* Fe6 Ga6 Hf1 (space group Immm, orthorhombic): DFT-r2SCAN ΔEf -0.25 eV/atom
* galena (lead sulfide): DFT-HSE06 calculated band gap Eg 0.80 eV [measured: band gap = 0.4 eV (298 K)]
* Cu2 Ga1 Y3(0001) surface (space group P-3m1, trigonal): DFT-r2SCAN electron work function 2.95 eV
* Ge3 Ta5 (space group I4/mcm, tetragonal): DFT-r2SCAN shear modulus 119 GPa, Young modulus 301 GPa